cadmium niobate (Cd2Nb2O7) [C2/m] by HSE06 hybrid DFT → mass density 5.079 g/cm3, mean NN distance 1.919 Å, unit-cell parameter a 6.760 Å, lattice parameter b 9.460 Å, unit-cell parameter c 5.447 Å, ∠(a, c) of the conventional cell 101.2 deg [experimental value: Cd2Nb2O7 (cubic, Fd-3m): density 6.28 g/cm³ (298 K)]
PtPdSi2 [R3m] by DFT (PBEsol) → mass density 10.42 g/cm3, mean NN distance 2.532 Å, unit-cell parameter a 2.925 Å, unit-cell parameter c 23.09 Å, shortest distance between platinum and a neighbouring atom 2.508 Å